Simulation summary

According to r2SCAN+rVV10, the reaction Na-O + H2O → Na-OH + H-O of one molecule with one Na-O bond in a-Na2Si2O5 (at one 2.48 Å bond picked for a low transition state, with the attacked Na bonded to 4 O, and the leaving O to 1 Si and 3 Na at angles of 96°, 120° and 121° to the bond, at the transition state) (remark: a learned potential made the glass; other bonds change too; leaves out any barrier to the bond's final parting) has a Bader atomic charge Q of the attacked sodium centre of 0.89 e, a partial charge (Bader) on the leaving O of -1.49 e, a Bader effective charge of the O atom originating from the molecule of -1.39 e and a QTAIM charge of the transferred H atom of 0.65 e.